Computed values

[r2SCAN+U] F7 Mn1 Na3 (No. 8): J_s = 0.25 T
[DFT (r2SCAN)] Ba2 Sn3 Zn2 (No. 63): interband part of Im ε(ω) at a photon energy of 3 eV = 12, interband part of Im ε(ω) at a photon energy of 5 eV = 5.3
[DFT (r2SCAN)] Ba2DySbO6 (Fm-3m): bulk/shear modulus ratio = 1.67, speed of sound (longitudinal) = 6.04 km/s, transverse acoustic velocity = 3.49 km/s, mean sound speed = 3.87 km/s, θ_Debye = 467 K, minimum lattice contribution to the thermal conductivity = 1.2 W/m·K
[r2SCAN shifted to the HSE06 gap] Ca1 F6 Sr1 Zn1 (No. 163): zero-frequency electronic refractive index = 1.43, ion-clamped dielectric constant = 2.03, refractive index n (λ = 589 nm) = 1.43, birefringence Δn at long wavelengths = 0.014, refractive-index anisotropy at 589 nm = 0.015, V-number = 100